## Mg2CdSc6Hg3 (Cmmm)
r2SCAN+SOC results
electronic DOS in a window of about ±0.4 eV centered on the Fermi energy: 0.870 states/eV per atom

## orthorhombic Rh4SrBaGe2As2 (Amm2)
revTPSS results
electronic DOS in a window of about ±0.4 eV centered on the Fermi energy: 0.452 states/eV per atom

## MnCdZnO3 (P-3m1)
DFT-r2SCAN results
remark: not the ground state
electronic DOS in a window of about ±0.4 eV centered on the Fermi energy: 0.224 states/eV per atom
spin polarization near the Fermi level: 97.92 %
maximum local spin moment: 4.396 μB

## rhombohedral VTi3C2 (R-3m)
N12 results
electronic DOS in a window of about ±0.4 eV centered on the Fermi energy: 0.699 states/eV per atom

## Pd4Se3S5 (P3m1)
r2SCAN+rVV10 results
electronic DOS in a window of about ±0.4 eV centered on the Fermi energy: 0.331 states/eV per atom

## rhombohedral BiFe2NaO6 (R3)
OFR2 results
electronic DOS in a window of about ±0.4 eV centered on the Fermi energy: 0.321 states/eV per atom
spin polarization near the Fermi level: -18.43 %
maximum local spin moment: 3.256 μB

## trigonal VTiTaN3 (P3)
DFT-HSE06 results
electronic DOS in a window of about ±0.4 eV centered on the Fermi energy: 0.193 states/eV per atom

## MgHg5SSe5 (Cm)
WC results
electronic DOS in a window of about ±0.4 eV centered on the Fermi energy: 0.101 states/eV per atom

## monoclinic Ca2SrBaN8 (P2)
DFT (LDA) results
electronic DOS in a window of about ±0.4 eV centered on the Fermi energy: 0.468 states/eV per atom

## tetragonal Sn2Co (I4/mcm)
DFT (LDA) results
electronic DOS in a window of about ±0.4 eV centered on the Fermi energy: 0.533 states/eV per atom

## MgMnPt2 (Pmmm), at 4.5 GPa
DFT-HSE06 results
electronic DOS in a window of about ±0.4 eV centered on the Fermi energy: 0.210 states/eV per atom
maximum local spin moment: 4.394 μB

## Hf3Nb3Au2 (R32)
r2SCAN+rVV10 results
electronic DOS in a window of about ±0.4 eV centered on the Fermi energy: 0.634 states/eV per atom
ΔE_mix vs. Pm-3n Nb3Au and Pm-3n Hf3Au: -55.83 meV atom⁻¹

## monoclinic Zr2Hf2Se5Te3 (Pm)
r2SCAN+D3(BJ)-ATM results
electronic DOS in a window of about ±0.4 eV centered on the Fermi energy: 0.144 states/eV per atom

## triclinic AlTi4Sb (P-1)
DFT-HSE06 results
electronic DOS in a window of about ±0.4 eV centered on the Fermi energy: 0.592 states/eV per atom

## L10 ZnPt (P4/mmm)
DFT-r2SCAN results
electronic DOS in a window of about ±0.4 eV centered on the Fermi energy: 0.203 states/eV per atom
maximum phonon frequency at Γ (simulation cell): 217.3 cm⁻¹

## Mg2Sc3TiC2Sn2 (Fmmm)
DFT-PBEsol results
electronic DOS in a window of about ±0.4 eV centered on the Fermi energy: 0.357 states/eV per atom
G_VRH: 83.80 GPa
Hill-averaged Young's modulus: 198.4 GPa
maximum phonon frequency at Γ (simulation cell): 600.3 cm⁻¹
ΔE_mix vs. P4/mmm MgSc2CSn and P4/mmm MgTi2CSn: 9.542 meV atom⁻¹
νH: 0.184

## rhombohedral VNb2S3 (R32)
DFT-HSE06 results
electronic DOS in a window of about ±0.4 eV centered on the Fermi energy: 0.529 states/eV per atom

## monoclinic Sn2InCu6Rh3 (C2/m)
r2SCAN+D3(BJ)-ATM results
electronic DOS in a window of about ±0.4 eV centered on the Fermi energy: 0.353 states/eV per atom
ΔE_mix vs. P4/mmm RhCu2In and P4/mmm RhCu2Sn: -6.947 meV atom⁻¹

## Y6PdPtAg4 (I4/mmm)
WC results
electronic DOS in a window of about ±0.4 eV centered on the Fermi energy: 0.750 states/eV per atom

## monoclinic InY2P (C2/m)
DFT-PBEsol results
electronic DOS in a window of about ±0.4 eV centered on the Fermi energy: 0.514 states/eV per atom

## trigonal TiWSe3Te (P3m1)
DFT (LDA) results
electronic DOS in a window of about ±0.4 eV centered on the Fermi energy: 0.437 states/eV per atom

## trigonal InGa5P3Bi3 (P3m1)
r2SCAN+SOC results
electronic DOS in a window of about ±0.4 eV centered on the Fermi energy: 0.179 states/eV per atom

## ZrFe3Co2 (Imm2)
DFT-HSE06 results
electronic DOS in a window of about ±0.4 eV centered on the Fermi energy: 0.339 states/eV per atom
spin polarization near the Fermi level: 5.07 %
maximum phonon frequency at Γ (simulation cell): 358.9 cm⁻¹
maximum local spin moment: 3.400 μB

## tetragonal Ni2ScSi2 (I4/mmm)
DFT-PBEsol results
electronic DOS in a window of about ±0.4 eV centered on the Fermi energy: 0.659 states/eV per atom
maximum phonon frequency at Γ (simulation cell): 489.4 cm⁻¹